{"compound": "Mg5CrSi6O18", "space_group": "Ima2", "system": "dopants on mutually distant sites", "method": "HSE06 hybrid DFT", "shortest Cr···Cr pair distance d_min [Å]": 4.766}